Formula & System & Method & Remark & Mean Born effective charge of K along a [e] & Mean Born effective charge of K along b [e] & Mean Born effective charge of K along c [e] & Mean Born effective charge of Ta along a [e] & Mean Born effective charge of Ta along b [e] & Mean Born effective charge of Ta along c [e] \\
\hline
perovskite KTaO3 & (111) film at 0% biaxial strain, space group Pm-3m, pseudocubic axes a ≤ b ≤ c & PBEsol on r2SCAN+rVV10 geometries & not checked against measurements & 1.15 & 1.15 & 1.15 & 8.75 & 8.75 & 8.75 \\